B7N4Sb3 (I-4m2, #119) by PBEsol (remark: without LO-TO splitting) -> highest optical phonon frequency at Γ 1104 cm^-1
SrRhGa (P4/nmm, #129), biaxial ε∥ = +1.5%, (001) plane by HSE06 (remark: without LO-TO splitting) -> highest optical phonon frequency at Γ 219 cm^-1
MgGeP2 (I-42d) by SevenNet-0 (machine-learned potential) (remark: without LO-TO splitting) -> highest optical phonon frequency at Γ 332 cm^-1
TiAuAl (F-43m, #216) by PBEsol (remark: without LO-TO splitting) -> highest optical phonon frequency at Γ 277 cm^-1
Ta2Co (I4/mcm, #140) by r²SCAN (remark: without LO-TO splitting) -> highest optical phonon frequency at Γ 327 cm^-1
Ti3Pt4 (I4/mmm) by r²SCAN (remark: without LO-TO splitting) -> highest optical phonon frequency at Γ 276 cm^-1
La4Cu3Zn (P4/mmm), at 8 GPa by HSE06 (remark: without LO-TO splitting) -> highest optical phonon frequency at Γ 148 cm^-1
PtPd2 (P-3m1, #164), biaxial ε∥ = +2%, (0001) plane by PBEsol (remark: without LO-TO splitting) -> highest optical phonon frequency at Γ 209 cm^-1
L1₂-ordered Pt3Ag, [001] axis strained by +1.6%, remaining dimensions unchanged by HSE06 (remark: without LO-TO splitting) -> highest optical phonon frequency at Γ 196 cm^-1
ScSeF (C2/m), +2.25% biaxial strain in the (001) plane, other dimensions held by rVV10 (remark: without LO-TO splitting) -> highest optical phonon frequency at Γ 351 cm^-1
CaPd2Zn2 (I4/mmm) by PBEsol (remark: without LO-TO splitting) -> highest optical phonon frequency at Γ 199 cm^-1
ZnSi (R-3m, #166) by PBEsol (remark: without LO-TO splitting) -> highest optical phonon frequency at Γ 213 cm^-1
GaAl3P3Sb (P3m1) by PBEsol (remark: without LO-TO splitting) -> highest optical phonon frequency at Γ 434 cm^-1
B2 PdAl (Pm-3m) by PBEsol (remark: doubtful: the cell isn't fully relaxed; without LO-TO splitting) -> highest optical phonon frequency at Γ 238 cm^-1
Rb2SeBr4 (I4/mmm) by LDA (remark: without LO-TO splitting) -> highest optical phonon frequency at Γ 189 cm^-1
In2Ga2Al3As7 (R3m, #160) by PBEsol (remark: without LO-TO splitting) -> highest optical phonon frequency at Γ 372 cm^-1